DFT results

Crystal; Space group; Theory; Result
NaWO3; No. 204; r²SCAN; "transport spin polarization (negative if minority spins dominate) 0.0 %; minimum plasma energy ħω_p over all directions 5.39 eV; maximum plasma frequency over all directions 5.39 eV; ρλ 13.7 10⁻¹⁶ Ω m²; ρ × λ (best axis) 13.7 10⁻¹⁶ Ω m²; (ρλ)_max (worst axis) 13.7 10⁻¹⁶ Ω m²"
NaYCu2O4; No. 123; r²SCAN; "mass per unit volume 5.47 g/cm3; ΔE vs. competing phases 21 meV/atom; cohesion energy 4.93 eV per atom"